First-principles data

crystal; space group; system; theory; shear modulus μ [GPa]; Young's modulus (Y) [GPa]
NiTaS2; P63mc; no spin; DFT (r2SCAN); 78.5; 201
monoclinic B3 C1 N2 Na1; Pm, No. 6; no spin; DFT (r2SCAN); 65; 161
rhombohedral Al1 Ni1 O2; R-3m, No. 166; -; r²SCAN+U; 93.1; 239
trigonal Be11 C4 N2; P3m1, No. 156; -; r²SCAN+rVV10; 77; 206
hexagonal Li1 Pt3; P63/mmc, No. 194; -; DFT (r2SCAN); 72; 194
Rh3Sn; P63/mmc; -; DFT (r2SCAN); 82; 218
tetragonal F1 Li1 Nb2 O6 Sr1; I-4m2, No. 119; -; DFT (r2SCAN); 51.1; 126
K2NiF4-type Rb2MgF4; I4/mmm; -; DFT (r2SCAN); 23; 59